Calculated properties

With r²SCAN+D4, we obtain for germanium(II) selenide (space group Cmcm, orthorhombic) (orbitals: Ge Se) a Ge s contribution to the DOS at the Fermi level of the freestanding layer of 21 %, a Ge p contribution to the monolayer DOS at the Fermi level of 24 %, a Se s contribution to the DOS at the Fermi level of the freestanding layer of 0.00 % and a Se p contribution to the monolayer DOS at the Fermi level of 53 %.